Crystal; Space group; Case; Functional; ΔEf [eV per atom]
LaFeGe2O7; P21/c; -; r²SCAN+U; -2.36
Ru3Mn; P6_3/mmc; spin polarisation off; r2SCAN meta-GGA; 0.13
Zn3Hf2; Cmcm; -; r2SCAN meta-GGA; -0.26
Pd3Ba2Si5; Ibam; -; r2SCAN meta-GGA; -0.58